Computed values

Calculations on Br-adsorbed Pd(111) (θ = 11.4 Br/nm², initially adsorbate-free surface) (0.79 nm² cell) with r2SCAN+rVV10 (remark: a rebuilt layer, which a real surface needn't reach; from a provisional projection; its electronic state is in doubt; r2SCAN+rVV10's magnetism here may be an artefact) yield an average ICOHP between added Br and its bonded Pd neighbors (2 in all, at least one more than 0.6 Å above it) of -1.99 eV and a Br–Pd bond order ⟨ICOBI⟩ for added Br with 2-fold Pd coordination and at least one bonded Pd more than 0.6 Å above it of 0.34.